Computed values

* Sr3BiO (space group Pm-3m): DFT-r2SCAN DOS near EF (about ±0.2 eV) 0.530 states/eV per atom
* In3BN4 (space group P-43m), at 3 GPa: vdW-DF3-opt2 DOS near EF (about ±0.2 eV) 0.046 states/eV per atom
* Ti2Au3Ag (space group P4mm), on the lattice of Sc2Au3Ag: DFT-HSE06 DOS near EF (about ±0.2 eV) 0.362 states/eV per atom, spin polarization P close to the Fermi level 16.54 %, highest spin magnetic moment among all atomic sites 0.908 μ_B
* Hf2AlSi2 (space group Immm), -0.8% biaxial strain in the (010) plane: vdW-DF3-opt2 DOS near EF (about ±0.2 eV) 0.400 states/eV per atom